Calculated properties

formula, symmetry, case, method, remark, result
Li2TeBr6, P-31m, -, r2SCAN+rVV10, -, E_exfol 11.7 meV Å⁻²; E_exfoliation 51 meV atom⁻¹; E_exf (lower-energy stacking) 12.1 meV Å⁻²
Gd11Y5O24, C2, "(110) slab, GdO3 termination above 2 Gd and YO3, from the bulk band edges", HSE06, -, electron affinity 0.28 eV
Cu0.267Ag0.733GaO2, R-3m, random substitutional alloy, r2SCAN, -, average nearest-neighbor distance d(Ag–O) 2.08 Å; average nearest-neighbor distance d(Cu–O) 1.91 Å
4H-SiC, -, gallium incorporated on the silicon sublattice adjacent to a silicon-site vacancy, r2SCAN, Ga_Si–v_Si can rearrange into a lower defect, (2−/3−) level relative to the valence band maximum 2.29 eV
LiSrBi, Pnma, "(101) slab, Li termination above Bi, from the bulk band edges", r2SCAN+rVV10, -, ionisation energy 3.63 eV
corundum-type In2O3, R-3c, -, r2SCAN with HSE06 band edges, -, p-type pinning energy E_pin(p) − E_VBM 0.95 eV; n-type Fermi-level limit below the conduction band edge -2.10 eV
ZrTi7N8, Fm-3m, "(100) slab, Ti4N4 termination above ZrTi3N4", r2SCAN, -, work function Φ 2.82 eV
Ti4BN2, Cmcm, dilute Al solute, r2SCAN, it replaces B, enthalpy of solution at saturation 1.28 eV; ΔV 10.1 Å³ per solute atom